Simulation summary

AgZnAl2 (R-3m, rhombohedral) / r2SCAN / average Bader volume of Ag 20.3 Å³ / average Bader volume of Zn 18.0 Å³ / average Bader volume of Al 12.8 Å³
La8CoAu2 (C2/m, monoclinic) / r2SCAN / average Bader volume of La 29.0 Å³ / average Bader volume of Co 30.4 Å³ / average Bader volume of Au 35.6 Å³
Y6Rh2S (P2_1/c, monoclinic) / r2SCAN / average Bader volume of Y 21.5 Å³ / average Bader volume of Rh 39.6 Å³ / average Bader volume of S 25.8 Å³
ordered Mg0.5Zn0.5Hf2 (P4/mmm, tetragonal) / r2SCAN / average Bader volume of Mg 9.1 Å³ / average Bader volume of Hf 23.7 Å³ / average Bader volume of Zn 19.9 Å³
LaPd4Ge (Cmmm, orthorhombic) / r2SCAN / average Bader volume of La 20.8 Å³ / average Bader volume of Pd 18.1 Å³ / average Bader volume of Ge 15.8 Å³
RbBaYCl6 (P-31c, trigonal) / r2SCAN+rVV10 / average Bader volume of Rb 28.8 Å³ / average Bader volume of Ba 28.4 Å³ / average Bader volume of Y 13.9 Å³ / average Bader volume of Cl 37.5 Å³
Ni7Rh2Pd (P-1) / r2SCAN / average Bader volume of Ni 10.8 Å³ / average Bader volume of Rh 14.3 Å³ / average Bader volume of Pd 14.2 Å³
La4CuIn12 (Im-3m, cubic) / r2SCAN / average Bader volume of La 24.3 Å³ / average Bader volume of Cu 17.7 Å³ / average Bader volume of In 27.2 Å³
BaCd(SeO4)2 (R-3, rhombohedral) / r2SCAN / average Bader volume of Ba 24.1 Å³ / average Bader volume of Cd 14.3 Å³ / average Bader volume of Se 8.2 Å³ / average Bader volume of O 15.1 Å³
Ba2Ag12In7 (P-6) / r2SCAN / average Bader volume of Ba 27.6 Å³ / average Bader volume of Ag 21.4 Å³ / average Bader volume of In 22.8 Å³
Tl3CeBr2Cl6 (P2/m, monoclinic) / r2SCAN+rVV10 / average Bader volume of Tl 30.4 Å³ / average Bader volume of Ce 17.8 Å³ / average Bader volume of Br 40.9 Å³ / average Bader volume of Cl 33.3 Å³
CaLaAgSe2S (Cmcm, orthorhombic) / r2SCAN+rVV10 / average Bader volume of Ag 20.1 Å³ / average Bader volume of Ca 14.8 Å³ / average Bader volume of La 20.9 Å³ / average Bader volume of Se 33.0 Å³ / average Bader volume of S 27.2 Å³